Simulation summary

We ran RPBE ΔSCF on r2SCAN+rVV10 geometries on a surface Pd atom (bonded to 9 Pd, and to Si of the adsorbate; 0.1 Å above the adsorbate-free surface's top heavy atom; Pd-Pd 2.70 to 2.85 Å, Pd-adsorbate Si 2.25 Å) beside reacted SiH2Cl2 (split into Cl2Si (on Pd) and 2 × H (on Pd)) on Pd(111) (clean surface) (adsorbed at an areal density of 0.95/nm²) (remark: its lab check passed, but had no case like this; other products may be lower) and found that its binding energy of the Pd 3d5/2 photoemission line (zero at the Fermi level, calibrated using one measured line) is 335.80 eV and its Pd 3d5/2 CLS relative to the substrate component is 0.72 eV.